Calculated properties

compound & system & functional & result & lab value \\
\hline
CuAu-ordered In$_{0.5}$Ga$_{0.5}$P & - & GW (G0W0 from PBEsol) & theoretical electronic band gap 1.68 eV & In0.5Ga0.5P (alloy, F-43m): band gap 1.9 eV (298 K, direct, random alloy (disordered Ga/In)) \\
fcc Ca & strained +3% in shear between [001] and [110] & DFT (r2SCAN) & D(E) averaged from about 0.2 eV below to about 0.2 eV above E$_{F}$ 1.153 states/eV per atom; direction-averaged Drude plasma frequency 4.702 eV; ⟨ρλ⟩ (orientational average) 12.30 10⁻¹⁶ Ω m²; strain energy per atom 2.242 meV atom⁻¹; tangential stress 0.526 GPa & - \\